{"compound": "spinel trisilicon tetranitride", "method": "a calculation of effective masses (r2SCAN on HSE06's structure, without spin-orbit coupling)", "magnitude of the exchange splitting of the conduction band edge [eV]": 0.00, "energy separation to the next conduction band at the CBM [eV]": 0.00, "minimum splitting between the top two valence bands near the VBM [eV]": 0.00, "lowest hole effective mass in any crystal direction [m₀]": 0.89, "m_h* along the heaviest direction [m₀]": 0.89, "splitting between the spin-up and spin-down valence band maxima [eV]": 0.00}
{"compound": "ZnSiN2", "space_group": "P3m1", "method": "a calculation of effective masses (r2SCAN on HSE06's structure, without spin-orbit coupling)", "magnitude of the exchange splitting of the conduction band edge [eV]": 0.00, "energy separation to the next conduction band at the CBM [eV]": 4.33, "minimum splitting between the top two valence bands near the VBM [eV]": 0.00, "lowest hole effective mass in any crystal direction [m₀]": 1.28, "m_h* along the heaviest direction [m₀]": 2.39, "splitting between the spin-up and spin-down valence band maxima [eV]": 0.00}
{"compound": "zinc carbodiimide", "space_group": "I-42d", "method": "a calculation of effective masses (r2SCAN on HSE06's structure, without spin-orbit coupling)", "magnitude of the exchange splitting of the conduction band edge [eV]": 0.00, "energy separation to the next conduction band at the CBM [eV]": 1.06, "minimum splitting between the top two valence bands near the VBM [eV]": 0.01, "lowest hole effective mass in any crystal direction [m₀]": 1.12, "m_h* along the heaviest direction [m₀]": 4.95, "splitting between the spin-up and spin-down valence band maxima [eV]": 0.00}
{"compound": "Si2(CN2)3", "space_group": "R-3c", "method": "a calculation of effective masses (r2SCAN on HSE06's structure, without spin-orbit coupling)", "magnitude of the exchange splitting of the conduction band edge [eV]": 0.00, "energy separation to the next conduction band at the CBM [eV]": 0.46, "minimum splitting between the top two valence bands near the VBM [eV]": 0.47, "lowest hole effective mass in any crystal direction [m₀]": 0.76, "m_h* along the heaviest direction [m₀]": 1.12, "splitting between the spin-up and spin-down valence band maxima [eV]": 0.00}